First-principles data

Compound  Symmetry  Case  Theory  Remark  Bulk modulus B_0 [GPa]
InGaP2  P3m1  3 + 3 superlattice  r2SCAN  -  75
CoMoNiW  No. 129  1/1 SL  SevenNet-l3i5 (machine-learned potential)  -  272
Fe2IrRhTi4  No. 123  1/1 SL  MACE-MPA-0 (machine-learned potential)  -  175
AgPtRh  No. 13  2/2 SL  r2SCAN  -  199
Al3CoNi2PtRu  No. 160  1/1 SL  MACE-MPA-0 (machine-learned potential)  -  184
Al2AsBiH2Rb2  No. 7  2/2 SL  PET-MAD-S 1.6+D3(BJ) (machine-learned potential)  -  31
AlLaSeTe  No. 6  1/1 SL  PBEsol  -  56
Mn4TiZr  No. 216  -  PBEsol  -  211
Ca2GeO6Si  No. 166  2/2 SL  PBEsol  -  210
AlNbW2  No. 123  -  HSE06  -  228
Co3GaSc4  No. 123  -  MACE-MPA-0 (machine-learned potential)  -  101
C2GaInV4  No. 164  2/2 SL  MACE-MPA-0 (machine-learned potential)  -  167
Fe4Co2SiGe  P-4m2  1 + 1 superlattice  PET-OMat-S (machine-learned potential)  -  216
Hg5Se2Te4Zn  No. 156  -  SevenNet-0 (machine-learned potential)  -  36
FeGe2Ni  No. 191  1/1 SL  PET-OMat-S (machine-learned potential)  -  130
Ca2CuNi3Si2  No. 156  -  PBEsol  -  84
GaN2Ti4Zn  No. 187  1/1 SL  PET-OMAD-S (machine-learned potential)  -  143
Lu2H2ClI3  P3m1  -  rVV10  -  31
Ba4GeP  P4/mmm  -  HSE06  -  27
NbTa2W3  No. 166  -  PET-OMAD-S (machine-learned potential)  -  236
Co4CuRhTi2  No. 123  1/1 SL  r2SCAN  doubtful  185
Cd2CsRbSb2  No. 99  -  PBEsol  -  20
PdSeTe  No. 164  2/2 SL  r²SCAN+D3(BJ)  -  60
GeSe4Sn  No. 17  2/2 SL  MACE-MPA-0+D3(BJ) (machine-learned potential)  -  24
AlGaN2  No. 160  1/1 SL  PET-MAD-S 1.6 (machine-learned potential)  -  196
MgZnC  P3m1  3 + 3 superlattice  SevenNet-l3i5 (machine-learned potential)  -  120
AlNi2YZr  No. 44  -  PET-OMat-S (machine-learned potential)  -  107
B2 NiMn  Pm-3m  -  HISS  -  137
W2CoNi  I4/mmm  -  SevenNet-l3i5 (machine-learned potential)  -  249
Ag2AlGaS4  P3m1  1 + 1 superlattice  PBEsol  -  87
Al3Si3Ta4  No. 13  2/2 SL  PET-OMat-S (machine-learned potential)  -  152
TiVB2  Amm2  1 + 1 superlattice  PET-OMAD-S (machine-learned potential)  -  218